When glassy Si0.65La0.3Al0.05OxNy (N/(N+O) = 0.19) is calculated with r2SCAN+rVV10 (remark: a learned potential made the glass; this method failed its lab check; its conductivities tend to be low), the κAF at 300 K is 0.724 W/m-K and the α(300 K) is 0.368 mm²/s. We ran DFT-r2SCAN on glassy Si0.52Al0.48OxNy (N/(N+O) = 0.22) (remark: a learned potential made the glass) and found that its formation energy E_f is -2.521 eV/atom.